Computed values

DFT-r2SCAN run on Y₃MnAl₃SiGe (#174), (101̄1)-layered antiferromagnetic order (remark: doubtful: it includes the strain energy of another functional's geometry) finished: energy relative to the ferromagnetic start = -165.6 meV per Mn atom
DFT-r2SCAN run on Sc₄Mn₄PbSi₃ (#107), (110)-layered antiferromagnetic order (remark: doubtful: it includes the strain energy of another functional's geometry) finished: energy relative to the ferromagnetic start = 376.4 meV per Mn atom
BEEF-vdW run on Mn₃Pd₇ (#12), treated as non-magnetic (remark: doubtful: it includes the strain energy of another functional's geometry) finished: energy relative to the ferromagnetic start = 1543 meV per Mn atom
optB88-vdW run on Mn₃GeSn₂ (#191), treated as non-magnetic (remark: doubtful: it includes the strain energy of another functional's geometry) finished: energy relative to the ferromagnetic start = 300.8 meV per Mn atom